Calculated properties

Tl2KCl4 (C2/m); r²SCAN+rVV10; E(VB) − E(VB−1): 0.22 eV
C10H2I2O2S2 (P2_1/c); r²SCAN+rVV10; E(VB) − E(VB−1): 0.00 eV
Pm2PrK3O6 (C2/m); r²SCAN; E(VB) − E(VB−1): 0.00 eV
ZrFr2Te3O12 (R-3m); r²SCAN; E(VB) − E(VB−1): 0.00 eV
AlBiBa2Se5 (Cmc2_1); r²SCAN+rVV10; E(VB) − E(VB−1): 0.02 eV
RhTlK2Cl8 (P2/m); r²SCAN+rVV10; E(VB) − E(VB−1): 0.01 eV
filled beta-cristobalite-type CsTaN2 (Fd-3m); r²SCAN; E(VB) − E(VB−1): 0.00 eV
C8H7NO2 (P21); r²SCAN+rVV10; E(VB) − E(VB−1): 0.00 eV
dicalcium stannate (Pbam); r²SCAN; E(VB) − E(VB−1): 0.00 eV
h-tungstia (P6/mmm); r²SCAN; E(VB) − E(VB−1): 0.00 eV
Rb3Y2B3O9 (Pna2_1); r²SCAN; E(VB) − E(VB−1): 0.00 eV
brookite titanium(IV) oxide; r²SCAN; E(VB) − E(VB−1): 0.08 eV
Pm2PrRb3O6 (C2/m); r²SCAN; E(VB) − E(VB−1): 0.00 eV
InCuBr4 (P-42c); r²SCAN+rVV10; E(VB) − E(VB−1): 0.00 eV
V2HoK3O8 (P-3m1); r²SCAN; E(VB) − E(VB−1): 0.00 eV
NaBBr3 (P2_1/c); r²SCAN+rVV10; E(VB) − E(VB−1): 0.00 eV
TeS2 (R-3m); r²SCAN+rVV10; E(VB) − E(VB−1): 1.05 eV
ScMgCuS3 (P2_1/m); r²SCAN; E(VB) − E(VB−1): 0.41 eV
LiRbSeCl6 (P312); r²SCAN+rVV10; E(VB) − E(VB−1): 0.24 eV
β-Zn2P2O7 (C2/m); r²SCAN; E(VB) − E(VB−1): 0.46 eV
Zr2SrBa2O7 (I4/mmm); r²SCAN; E(VB) − E(VB−1): 0.00 eV
MgCd4Se5 (I-4); r²SCAN+rVV10; E(VB) − E(VB−1): 0.00 eV
KBrF2 (R-3m); r²SCAN; E(VB) − E(VB−1): 0.00 eV
RbNaPdF6 (P312); r²SCAN; E(VB) − E(VB−1): 0.00 eV